Calculated properties

We ran r²SCAN on Sn_Al at the Σ3 (112)[11̄0] STGB in CsCl-type NiAl (X_Al substitutional at the GB, distance to GB plane 1.3 Å, one X atom per 0.80 nm²) (remark: not checked against measurements) and found that its segregation energy E_seg (zero: solute substituting in bulk NiAl, negative: bound) is -0.10 eV.
When an O atom (neighbours In at 2.19 Å (which has 6 O), In at 2.19 Å (5 O), In at 2.23 Å (5 O), In at 2.50 Å (6 O), In at 2.54 Å (5 O); 2.64 Å from the defect) at interstitial H (charge -1; as H on metal; nearest metals In at 1.7 Å, In at 2.0 Å, Ga at 2.6 Å, Ga at 2.7 Å and Ga at 3.5 Å) in amorphous InGaZnO_x (In/Ga/Zn molar ratio 3/2/1) is calculated with HSE06 ΔSCF on r2SCAN geometries (remark: not checked against measurements; a learned potential made the glass; usually not the lowest form at this charge; without the cell's charged background, about 0.2 eV higher per unit of positive charge), the O 1s core-level binding energy shift relative to the O average in the defect-free film is -0.16 eV.
We ran harmonic transition-state theory on RPBE//rev-vdW-DF2 on the reaction Ni(dmap)* + H* → Ni* + Hdmap* on Ni-terminated δ-Ni2Si(100) (axes b < a < c) (Hdmap: 1-dimethylamino-2-propanol, dmap: 1-dimethylamino-2-propoxide) (remark: the saddle is only one stage's, and another may be higher; DFT didn't follow the whole path) and found that its common logarithm of the rate constant of the forward reaction in s⁻¹ per site, at 200 °C and unit coverages is -0.6, its common logarithm of the rate constant of the forward reaction in s⁻¹ per site, at 300 °C and unit coverages is 1.8, its common logarithm of the rate constant of the forward reaction in s⁻¹ per site, at 400 °C and unit coverages is 3.5 and its log10 of the backward rate constant in site⁻¹ s⁻¹ at 300 °C and unit coverages is 4.9.
We ran HSE on a complex of a missing O atom and a N-on-O antisite defect (v_O–N_O) in Si₂N₂O (Cmc2₁, no. 36) (charge 0, spin 1/2, about Cs symmetry, nucleus: Si with 1 O at 1.63 Å and 3 N at 1.72 Å, 4.16 Å from the atom with the most spin, mean of 2 alike) and found that its net unpaired spin inside the atomic Voronoi polyhedron is 0.004 electrons, its PAW-sphere s spin population of the atom is 0.001 electrons, its integrated p spin density inside the atomic PAW sphere is 0.001 electrons and its d-orbital spin population in the atom's PAW sphere is 0.001 electrons.
When the reaction Mo(CO)5* + H2 → Mo(CO)4(H2)* + CO on a-SiO₂ (4.1 OH nm⁻²) with adsorbed Mo(CO)₅ formed from Mo(CO)₆ by release of CO (supercell area 1.45 nm², p_gas = 10 Pa) is calculated with transition-state theory on optB88-vdW//r2SCAN+rVV10 (remark: not checked against measurements; a higher saddle may lie on the way; an unconfirmed saddle; from a constrained structure, not a true saddle; one patch of a glass that a learned potential made; the slab has a lower form), the log10 of the net rate per site in s⁻¹ at 150 °C, ignoring competing reactions is -10.3, the log10 of the net rate per site in s⁻¹ at 250 °C, ignoring competing reactions is -7.6, the log10 of the net rate per site in s⁻¹ at 350 °C, ignoring competing reactions is -5.8 and the log10 of the net rate per site in s⁻¹ at 450 °C, ignoring competing reactions is -4.5.
When gaseous TeCl(NEtMe) (name: chloro(ethylmethylamido)tellurium) is calculated with ωB97M-V without VV10//ωB97X-D3(BJ), the permanent electric dipole moment is 2.62 D.
We ran r²SCAN on wurtzite ZnO with Li on 25% of the cation sites and In on 25% of the cation sites (stress-free, one quasi-random Zn24Li12In12O48 cell, single domain) (remark: not checked against measurements) and found that its C11 is 144 GPa, its C12 is 85 GPa, its C13 is 77 GPa, its C33 is 103 GPa and its C44 is 37 GPa.
We ran r²SCAN on layer-ordered wurtzite GaN with Sc on 33.3% of cation sites, all in every second (0001) cation layer (fully relaxed Ga₃₂Sc₁₆N₄₈ supercell) (remark: not checked against measurements) and found that its low-frequency dielectric constant for E ⊥ c, clamped cell is 11.02 and its low-frequency dielectric constant for E ∥ c, clamped cell is 12.29.